Task: estimate the the study of doping limits (r²SCAN+rVV10, against HSE06's band edges) result for B1 strontium telluride.
Answer: p-type dopability limit above the valence band edge -0.54 eV, E_CBM − E_pin for n-type doping -1.40 eV and larger of the doping-limit offsets EC − E_lim(n) and E_lim(p) − EV -0.54 eV

Task: estimate the DFT-r2SCAN result for hexagonal Zr4C3As (P63/mmc).
Answer: bulk elastic modulus 196 GPa

Q: What does DFT-HSE06 give for cubic Co4SnS8 (F-43m)?
A: The computed Eg (direct) is 1.44 eV and the computed band-gap energy (incl. SOC) is 1.40 eV.

Q: What does DFT-r2SCAN give for triclinic BAs3N (P1)?
A: The average volume per atom is 23 Å^3/atom.

Q: What does DFT-r2SCAN give for orthorhombic La2NiSi (Amm2)?
A: The magnetic moment per atom is 0.0 μB/atom.

Q: What does TASK give for orthorhombic Li3Ti3V5Co8Si8 (Pmm2)?
A: The computed offset of the lowest direct gap above the band gap from the TASK meta-GGA is 0.27 eV.

Q: What does DFT-r2SCAN give for triclinic Na2CaMo6Se8 (P1)?
A: The E_f is -0.9 eV per atom.

Task: estimate the DFT-r2SCAN result for LiAl5Te8 (P-42m).
Answer: average volume per atom 32 Å^3/atom

Q: What does DFT-HSE06 give for CaSi2S5 (C2/m)?
A: The computed band gap is 2.7 eV.

Task: estimate the DFT-r2SCAN result for monoclinic CoNbO4 (P2/c).
Answer: E_f -2.2 eV per atom

Task: estimate the derived from HSE06, and from the study of self-trapping (r²SCAN, with the carrier's self-interaction removed), with any spin-orbit correction result for cubic Cs2AgAlF6 (Fm-3m).
Answer: computed Eg (incl. any SOC shift) − STH level depth 1.68 eV

Task: estimate the DFT-r2SCAN result for rhombohedral Ti6TaRu7(07-72) surface (R-3).
Answer: surface energy σ 2.9 J m⁻²

Q: What does DFT-HSE06 give for VS2 (P31m)?
A: The computed Eg (direct) is 1.13 eV.

Q: What does DFT-HSE06 give for monoclinic (AsF5)15(COF4) (Pm)?
A: The computed band gap is 5.6 eV.

Q: What does DFT-r2SCAN give for hexagonal ScNiAs (P-62m)?
A: The average volume per atom is 15 Å^3/atom.

Task: estimate the DFT-r2SCAN result for orthorhombic TaRuTe4 (Pmn21).
Answer: theoretical density 8.04 g/cm3, energy above the convex hull of competing phases 17 meV per atom, atomisation energy per atom 4.28 eV per atom and total density of states (TDOS) at EF 0.42 per eV per atom